Simulation summary

According to hybrid DFT (HSE06), K2PtCl6-type rubidium hexachlorohafnate(111) surface (film 17.5 angstroms in thickness) has a calculated smallest direct gap of 5.614 eV.
At the DFT (PBEsol) level, FeCoPd4 (space group P4/mmm) shows a volume of 13.5 Å³ per atom.
According to DFT (r2SCAN), a Mo_Ir center in A15 Cr3Ir (on 1 of 8 sublattice sites) has a substitutional energy of 0.92 eV.
According to DFT (PBEsol), Be3ZnCd2Se3Te3 (space group #157) (remark: doubtful) has an average high-frequency dielectric constant of 7.448 and an orientationally averaged refractive index in the long-wavelength limit of 2.729.
According to DFT-LDA, La substituting for Hf (8-fold site) in Hf5Ge3 (space group P63/mcm) (1 in 20) (remark: doubtful: it includes the strain energy of another functional's geometry) has a substitutional energy of 2.21 eV.
At the DFT (r2SCAN) level, ScRhCoIn(110) surface (space group #216) (film 11.0 angstroms in thickness) shows an average nearest-neighbour interatomic distance of 2.623 Å, a film thickness measured between the outermost atomic centers of 9.348 Å and a shortest interatomic distance of 2.483 Å.
According to v2-sregTM, Ti6NbVCo8 (space group #139) has a net spin moment of 0.58 Bohr magnetons per atom.
According to HSE03, the (0001) surface of C40 TiSi2 (space group P6222) (8.7 Å film) has a density of states within about 0.2 eV of the Fermi energy of 0.369 states/eV per atom.
At the hybrid DFT (HSE06) level, ordered BaAu2Si0.5Ge0.5S2Se2 (space group #3) shows a volume of 26.9 Å³ per atom.
At the DFT (r2SCAN) level, a neutral V_Ti center in TiCrCo2 (space group #123) (32-atom supercell) (remark: doubtful) shows a density of states within about 0.4 eV of the Fermi energy of 0.643 states/eV per atom, a spin polarization ratio near the Fermi energy of 36.70 %, a net spin magnetization integrated over the cell of 30.61 Bohr magnetons and a largest local magnetic moment (spin contribution) of 2.315 Bohr magnetons.
According to mBEEF, ordered Sn0.6Ge0.1Si0.3 (space group #160) (remark: doubtful) has a density of states within about 0.4 eV of the Fermi energy of 0.101 states/eV per atom.
According to DFT (PBEsol), AlVO4 (space group Cmcm) (remark: without LO-TO splitting) has a highest optical phonon frequency at Γ of 979 cm⁻¹.